Simulation summary

* In-Ga-Zn oxide (amorphous, 4:1:1 metal atomic ratio), In atom (bonded to 5 O at 2.02 to 2.36 Å), defect-free, quenched sample 6: r²SCAN (remark: such values missed their lab check, which had only other elements; a learned potential made the glass; the sign means little, as η is near 1) indium-115 quadrupolar coupling C_Q -249 MHz, quadrupolar asymmetry 0.92
* In-Ga-Zn oxide (amorphous, 1:2:1 metal atomic ratio), In atom (neighbours O at 2.03, 2.05, 2.07 and 2.07 Å; nearest metal Zn at 3.27 Å; 2.26 Å from the defect) at an O vacancy (charge +2; the missing O was bonded to 2 In, 1 Ga and 1 Zn; nearest metals Ga at 2.1 Å, In at 2.3 Å, Zn at 2.6 Å, In at 3.1 Å and Zn at 3.3 Å): LAK on r²SCAN geometries (remark: such values missed their lab check, which had only other elements; a learned potential made the glass) indium-115 quadrupolar coupling C_Q -179 MHz, quadrupolar asymmetry 0.27